{"formula": "bare Ir(111) slab", "case": "surface Ir atom (bonded to 9 Ir, and to Co of the adsorbate; level with the adsorbate-free surface's top heavy atom) beside intact adsorbed CoCp(CO)2, surface coverage 0.98 nm⁻²", "xc": "PBEsol ΔSCF on r2SCAN+rVV10 geometries", "remark": "its lab check passed, but had no case like this; partly dissociated, with a bond stretched by over 18%; at best metastable, as a reacted form is lower", "binding energy Eb of the iridium 4f7/2 level with respect to the Fermi energy after calibration to one experimental line [eV]": 60.39, "Ir 4f7/2 BE shift from the substrate signal [eV]": -0.42}